Calculated properties

Formula & Symmetry & Case & Method & Remark & Result \\
\hline
BeCd$_2$SeTe$_2$ & Imm2, #44 & - & PBEsol & - & m$_e$* 0.10 m_0 \\
ThSe2Cl2 & C2/m & sheet, 2 layers & rVV10 & doubtful & reciprocal of the direction-averaged inverse hole effective mass 3.008 m_0 \\